rev-vdW-DF2 run on reaction Ru(C2H5)Cp(CO)2* → Ru(C2H5)(CO)2* + (Cp)* on Ru(0001) precovered with 1.9 (Cp) per nm², cell cross-section 1.59 nm^2 (remark: this method missed its lab check on clean surfaces' barriers; DFT didn't follow the whole path; the clean surface's value is doubtful; it binds differently on the clean surface) finished: energy of the transition state less that on the clean surface, both relative to the gas = 0.34 eV